DFT results

Formula & Symmetry & Case & Theory & Result & measured \\
\hline
BaSrTi2O6 & R3m & - & MACE-MPA-0 (machine-learned potential) & formation enthalpy -3.26 eV per atom & - \\
δ′-niobium nitride (10-10) & - & 12.8 Å thick film & r2SCAN+rVV10 & workfunction 3.79 eV & NbN (phase not stated): work function = 3.92 eV \\